## PSe(001) surface (P21/c, no. 14), terminated by P over Se
r²SCAN+rVV10 results
half the trace of the surface stress tensor (tensile positive): 0.0 N/m